Computed values

Calculations on Ti6Nb3FeRu2 (Cmmm) with GGA-PBEsol yield a density of states within about 0.4 eV of the Fermi energy of 0.866 states/eV per atom.
Calculations on Hf6C2B (P-31m, No. 162) (P-31m ordering, 67% unlike pairs) with r²SCAN yield a density of states within about 0.4 eV of the Fermi energy of 0.643 states/eV per atom.
With HSE, we obtain for BiIn2Se (Fd-3m, No. 227) a density of states within about 0.4 eV of the Fermi energy of 0.413 states/eV per atom.
With HSE, we obtain for Cu6Pt5Ni3Co2 (P1, No. 1) (P1 ordering, 41% unlike pairs) a density of states within about 0.4 eV of the Fermi energy of 0.320 states/eV per atom, a spin polarization around the Fermi energy of -12.43 % and a highest spin moment of any atom of 2.413 Bohr magnetons.
With r²SCAN, we obtain for Hf2Ca3Te7 (I4/mmm, No. 139) a density of states within about 0.4 eV of the Fermi energy of 0.186 states/eV per atom.
Calculations on MoW2Ta3 (Cmmm, No. 65) (ε_biax = +1% in the (100) plane) with r²SCAN yield a density of states within about 0.4 eV of the Fermi energy of 0.752 states/eV per atom and a direction-averaged in-plane stress σip (positive for tension) of 2.423 GPa.
Calculations on Sn4Mn4YSm2 (Immm, No. 71) with HSE yield a density of states within about 0.4 eV of the Fermi energy of 0.436 states/eV per atom, a spin polarization around the Fermi energy of -1.72 % and a highest spin moment of any atom of 5.916 Bohr magnetons.
With optB86b-vdW, we obtain for RuLiO3 (R-3c, No. 167) a density of states within about 0.4 eV of the Fermi energy of 0.629 states/eV per atom.
With GGA-PBEsol, we obtain for AlCo7Nb3Ti (R3m, No. 160) a density of states within about 0.4 eV of the Fermi energy of 1.346 states/eV per atom and a spin polarization around the Fermi energy of -3.00 %.
Calculations on MnRuRhGa (R3m) (at 12 GPa) with GGA-PBEsol yield a density of states within about 0.4 eV of the Fermi energy of 0.609 states/eV per atom and a highest spin moment of any atom of 3.018 Bohr magnetons.
Calculations on Mg3HfTi2Ag6 (Cmmm) (-2% uniaxial strain along [100]) with HISS yield a density of states within about 0.4 eV of the Fermi energy of 0.394 states/eV per atom, a spin polarization around the Fermi energy of 7.57 % and a highest spin moment of any atom of 1.300 Bohr magnetons.
Calculations on Au3PdSn3 (R-3) with rev-vdW-DF2 yield a density of states within about 0.4 eV of the Fermi energy of 0.393 states/eV per atom.